Simulation summary

tetragonal KCuC2 (P4/mmm, No. 123) / r2SCAN / theoretical band-gap energy: 1.9 eV
tetragonal Hf3Cu(110) (P4/mmm, No. 123), 8.8 Å film / rVV10 (remark: doubtful: it includes the strain energy of another functional's geometry) / γ_surf: 2.0 J/m^2
tetragonal ZrRu2Si2(100) (I4/mmm, No. 139), 8.1 Å film / vdW-DF2 / N(E) within ~0.2 eV of E_F: 0.631 states/eV per atom
Tl2Pt2O7 pyrochlore, substitutional indium impurity at the thallium site, 1 in 8 / r2SCAN / energy of substitution: -2.4 eV
tetragonal NbNiSi2 (P4/nmm, No. 129), neutral silicon antisite on the niobium site, 32-atom cell, from the pure elements / HSE06 (remark: doubtful: it includes the strain energy of another functional's geometry) / ΔE_f: 4.9 eV
SrSc2Te4 (P21/m), Y substituting for Sr, 1 in 4 / HSE06 (remark: doubtful: it includes the strain energy of another functional's geometry) / energy of substitution: 0.6 eV
tetragonal LaAgO(100) (P4/nmm, No. 129), 6.0 Å film / PBEsol / γ_surf: 0.8 J/m^2
tetragonal Ca3La4(101) (I4/mmm, No. 139), 3.7 Å film / r2SCAN (remark: doubtful: the cells may differ in a second way, such as a distortion that only some of them made, so their differences needn't come from the stated change) / film thickness t from the outermost nuclear positions: 3.152 angstrom
VFePtPd (I-4m2), (100) surface, 7.5 Å film / vdW-DF2 (remark: doubtful) / net magnetization: 0.8 μB per atom
Zr6CN5 (C2/m), As substituting for N (site 2 of 3), 6.67% As / r2SCAN / N(E) within ~0.4 eV of E_F: 0.294 states/eV per atom
Mg4RhNi (P4/mmm), (110) surface, 6.6 Å film / r2SCAN / average nearest-neighbour interatomic distance: 2.592 angstrom / film thickness t from the outermost nuclear positions: 4.587 angstrom / shortest interatomic distance d_min: 2.454 angstrom
tetragonal CdHg2SeTe2 (I-4m2, No. 119), substitutional aluminum impurity at the cadmium site, 1 in 5 / MACE-MPA-0+D3(BJ) (machine-learned potential) / energy of substitution: 0.2 eV
tetragonal ordered Mg0.5Hg0.5Te (I-42d, No. 122) / PET-OMAD-S (machine-learned potential) / bulk modulus B_0: 37 GPa
V5S8 (C2/m), Mo substituting for V (site 2 of 3), 1 in 10 / r2SCAN (remark: doubtful: the cells may be in different spin or electronic states, so their differences needn't come from the stated change) / relative variation of the volume per atom: 1.570 %
tetragonal ordered Mg0.5Cd0.5Se (P-4m2, No. 115) / r2SCAN / electron band mass: 0.17 mₑ
IrRh2Co4 (C2/m), (100) surface, 12.7 Å film / LDA (remark: doubtful: it includes the strain energy of another functional's geometry) / γ_surf: 3.2 J/m^2
trigonal Li2SrSe2(11-20) (P-3m1, No. 164), 12.9 Å film / PBEsol / γ_surf: 0.6 J/m^2
monoclinic InGa2TeSe2 (Cm, No. 8), isolated sheet, 1 layer / rev-vdW-DF2 (remark: doubtful) / ionization potential (IP): 5.4 eV
tetragonal Cs2TiClBr5(100) (I4mm, No. 107), 7.5 Å film / HSE06 / theoretical minimum direct band gap: 3.014 eV
monoclinic Ge2N2O (Cm, No. 8), substitutional lithium impurity at the germanium site, 1 in 12 / PBEsol / energy of substitution: 5.6 eV
L21 MnCo2Ge, substitutional magnesium impurity at the manganese site, 1 in 8 / r2SCAN / unit-cell parameter a: 5.694 angstrom / mean distance between the dopant and its 8 nearest neighbours: 2.509 angstrom / relative variation of the volume per atom: 0.464 %
orthorhombic Mg2ZnSSe2(100) (Cmc21, No. 36), 18.5 Å film / rev-vdW-DF2 (remark: doubtful: it includes the strain energy of another functional's geometry) / γ_surf: 0.6 J/m^2
Cs2AgVS4 (Fddd), (010) surface, 13.9 Å film / r2SCAN / ionization potential (IP): 4.5 eV
monoclinic Nb2MoTe6 (C2/m, No. 12) / LDA (remark: doubtful) / N(E) within ~0.2 eV of E_F: 0.351 states/eV per atom
tetragonal BaCu2P2 (P4/nmm, No. 129) / MACE-MPA-0 (machine-learned potential) / frequency of the lowest Γ-point optical mode (negative values denote imaginary frequencies): 44.21 cm-1
hexagonal CaPt4Ga6 (P-6m2, No. 187) / vdW-DF-cx / N(E) within ~0.4 eV of E_F: 0.370 states/eV per atom
trigonal Mg2ScPd2 (P-3m1, No. 164), substitutional silver impurity at the magnesium site, 1 in 12 / r²SCAN+SOC / N(E) within ~0.4 eV of E_F: 0.507 states/eV per atom
orthorhombic ordered Sc0.4In0.2Al0.4N (Imm2, No. 44), neutral indium antisite on the scandium site (site 2 of 2), 50-atom cell, from the pure elements / BLYP (remark: doubtful: it includes the strain energy of another functional's geometry) / ΔE_f: 6.0 eV
A15 Mo3Ge (Pm-3n, No. 223), substitutional yttrium impurity at the molybdenum site, 1 in 24 / r2SCAN / unit-cell parameter a: 4.964 angstrom / mean distance between the dopant and its 14 nearest neighbours: 2.931 angstrom / relative variation of the volume per atom: 1.820 %
Pt5Se9Te (Cm), sheet, 2 layers / r²SCAN+D3(BJ) / theoretical minimum direct band gap: 0.588 eV
tetragonal Nb5W3 (P4/mmm, No. 123), neutral tungsten antisite on the niobium site (site 2 of 3), 32-atom cell, Nb-rich / PBEsol / ΔE_f: 0.0 eV
ZrPt7Ge2 (I4/mmm) / r²SCAN+D3(BJ) / volume per atom: 16 Å³ per atom